Computed values

Crystal  System  Theory  Remark  Log10 of the net rate per site in s⁻¹, ignoring competing reactions (150 °C)  Log10 of the net rate per site in s⁻¹, ignoring competing reactions (250 °C)  Log10 of the net rate per site in s⁻¹, ignoring competing reactions (350 °C)
clean Ru(0001)  reaction [C6H17N2Si]* + Ru(cymene)(chd) → [C6H17N2Si]Ru(cymene)* + chd (Ru(cymene)(chd) = (1,3-cyclohexadiene)(p-cymene)ruthenium) at a full inhibitor layer of bis(dimethylamino)dimethylsilane (bound by SiMe2(NMe2)2 → SiC6H17N2* + ½ H2; 1.9 per nm²), 10 Pa gas pressure, 1.57 nm² cell  transition-state theory on rev-vdW-DF2//r2SCAN+rVV10  not checked against measurements; no saddle was found; the products lie above the transition state; with estimated vibrations  -31.5  -25.5  -21.4